With r2SCAN, we obtain for Cu at the coincidence interface of Rh(111) with N-terminated TiN(111) (substituting on the most compressed Rh site, one solute atom per 1.00 nm², matched at 16:13 surface cells, rotated by 13.9°, TiN strained by -0.4% and -0.4%) (remark: not checked against measurements; an idealized interface, with no sites tried inside the TiN) a segregation energy from a substitutional site in bulk Rh (negative if bound) of -0.40 eV.